Simulation summary

Within optB88-vdW, a neutral Ge monovacancy (V_Ge) in ordered La₃Sn₀.₅Ge₀.₅ in P4/mmm, No. 123 (32-site supercell, all Δμ = 0 relative to the elemental phases) (remark: doubtful: it includes the strain energy of another functional's geometry) is found to have a ΔE_f of 3.5 eV.

A neutral Zn monovacancy (V_Zn) in Au₆ZnGa in C2/m, No. 12 (32-site supercell, all Δμ = 0 relative to the elemental phases) was studied in DFT-r2SCAN (remark: doubtful: it includes the strain energy of another functional's geometry), where its ΔE_f equals 0.1 eV.

A neutral Ag monovacancy (V_Ag) (11-fold site) in La₄Au₂Ag₃ in P3̄m1, No. 164 (36-site supercell, all Δμ = 0 relative to the elemental phases) was studied in DFT-HSE06 (remark: doubtful: it includes the strain energy of another functional's geometry), where its ΔE_f equals 0.5 eV.

A neutral interstitial H atom (Hᵢ) in MgAgF₄ in P2₁/c, No. 14 (24-site supercell, all Δμ = 0 relative to the elemental phases) was studied in DFT (LDA) (remark: doubtful: it includes the strain energy of another functional's geometry), where its ΔE_f equals -1.9 eV.